DFT results

Task: estimate the LDA result for Cs2PbF6 (space group P-3m1).
Answer: heat of formation -2.6 eV per atom

Q: What does HSE06 give for ordered Hg0.2Zn0.8S (space group I-4m2)?
A: The average volume per atom is 21 Å3/atom.

Task: estimate the HSE06 result for Mg3Zn2S5 (space group R-3m) (remark: without LO-TO splitting).
Answer: highest optical phonon frequency at Γ 397 cm-1

Q: What does GGA-PBEsol give for Ba4H4ICl3 (space group I4mm)?
A: The electron effective mass is 0.53 m0.

Q: What does HSE06 give for Hf3W2 (space group R-3m)?
A: The calculated E_gap is 0.0 eV.

Q: What does r²SCAN give for BaIrGe (space group P4/nmm) (biaxially strained by -3% in the (001) plane) (remark: without LO-TO splitting)?
A: The highest optical phonon frequency at Γ is 252 cm-1.

Q: What does HSE06 give for Ag2CdPbTe4 (space group I-42m)?
A: The D(E) averaged from about 0.2 eV below to about 0.2 eV above EF is 0.039 states/eV per atom.

Task: estimate the SCAN result for Na2Rh (space group Fm-3m) (at 4 GPa).
Answer: net magnetic moment μ 0.3 Bohr magnetons per atom

Task: estimate the MS-PBEl result for CaAl2TiO6 (space group R3).
Answer: average volume per atom 10 Å3/atom

Q: What does r²SCAN give for PdNiCuIn (space group I-4m2)?
A: The ab-plane electron-phonon resistivity at 300 K is 5.619 micro-ohm cm, the ρc (phonon-limited, 300 K) is 2.737 micro-ohm cm, the e-ph coupling constant is 0.142 and the 300 K electron mean free path is 26.38 nm.

Task: estimate the HISS result for Ag2Al (space group C2/c) (at the lattice parameters of Ag2In).
Answer: D(E) averaged from about 0.2 eV below to about 0.2 eV above EF 0.277 states/eV per atom

Q: What does GGA-PBEsol give for TiNb2Si2 (space group P4/mbm)?
A: The lowest Γ-point phonon frequency excluding acoustic modes (imaginary reported as negative) is 137.4 cm-1, the ab-plane electron-phonon resistivity at 300 K is 32.27 micro-ohm cm, the ρc (phonon-limited, 300 K) is 20.97 micro-ohm cm, the e-ph coupling constant is 0.164 and the 300 K electron mean free path is 12.19 nm.

Task: estimate the GW (G0W0 from r²SCAN) result for Al2CO (space group R-3m) (+1.5% biaxial strain in the (10-10) plane).
Answer: calculated E_gap 1.9 eV

Task: estimate the GGA-PBEsol result for InAsO4 (indium(III) arsenate) (space group C222_1) (remark: doubtful: it relaxed to a cell whose proportions differ from the given one's by over 8%).
Answer: hole conductivity effective mass (directional harmonic mean) 4.497 m0, G_VRH 10.32 GPa, aggregate Young's modulus Y (VRH) 24.79 GPa, ω_max(Γ) of the simulation cell 863.8 cm-1, Poisson's ratio νH in the Hill approximation 0.201 and longitudinal sound velocity vl (polycrystalline) 2.434 km s⁻¹

Q: What does r²SCAN give for MgHg2S3 (space group Cc)?
A: The mass density is 5.818 g/cm^3, the mean nearest-neighbor separation is 2.488 Å, the a-axis lattice constant is 7.139 Å, the lattice constant b is 12.37 Å, the unit-cell parameter c is 7.162 Å and the conventional unit-cell parameter β is 109.6 degrees.

Q: What does AM05 give for LiSrP (space group P-6m2) (biaxially strained by +1.2% in the (11-20) plane) (remark: without LO-TO splitting)?
A: The highest optical phonon frequency at Γ is 438 cm-1.